rev-vdW-DF2 predicts that the elementary step AlF2* + * → AlF* + F* on Mo(111) (remark: this method puts whole depositions too far uphill) has a reaction energy (each species adsorbed separately) of 0.40 eV.
optB88-vdW//rev-vdW-DF2 gives the elementary step CH3NC(CH3)NCH2* + * → CH3NC(CH3)NCH* + H* on Ru(0001) (remark: not checked against measurements) a reaction energy (each species adsorbed separately) of -0.07 eV.